With PBE, we obtain for orthorhombic RuB₄ (Pnnm, orthorhombic) a volume of 8.2 Å³ per atom.